Calculated properties

Q: What does r2SCAN shifted to the HSE06 gap give for monoclinic Sc₂GeO₅ in C2/c, No. 15?
A: The index of refraction along b at a wavelength of 589 nm is 1.90, the principal index of refraction at λ = 589 nm with vibration direction 50° from c is 1.90 and the refractive index at 589 nm in a direction 20° from the a axis is 1.94.

Q: What does r2SCAN+rVV10 give for Sn2SCl2 in P21/m?
A: The average electron effective mass is 0.62 mₑ.

Task: estimate the r²SCAN result for La8Zn2Ga in C2/m.
Answer: n(La 5d) per atom summed over filled states 2.4, occupied La 5d band center relative to the Fermi level -1.07 eV, n(La 4f) per atom summed over filled states 0.1, occupied La 4f band center relative to the Fermi level -0.71 eV, n(Zn 3d) per atom summed over filled states 9.9 and occupied Zn 3d band center relative to the Fermi level -7.16 eV

Q: What does r²SCAN give for cubic ScPd₂Zn intermetallic in Fm3̄m, No. 225?
A: The R(450 nm) is 34 %, the R(550 nm) is 40 %, the R(633 nm) is 44 % and the R(650 nm) is 46 %.

Q: What does r2SCAN+U+rVV10 give for trigonal thallium strontium manganese bromide (TlSrMn₂Br₈) in P3̄, No. 147?
A: The net magnetization is 0.75 μB per atom.

Task: estimate the r2SCAN+rVV10 result for triclinic C₁₈H₁₂CuIN₆S₂ in P1̄, No. 2.
Answer: bulk modulus B_0 12 GPa

Q: What does r²SCAN give for tetragonal uranium manganese germanide (UMn₂Ge₂) in I4/mmm, No. 139?
A: The ε_2^inter(3 eV) is 12 and the ε_2^inter(5 eV) is 11.

Q: What does HSE06 give for rhombohedral strontium bismuth scandium oxide (SrBi₂ScO₆) in R3, No. 146?
A: The calculated E_gap is 0.23 eV.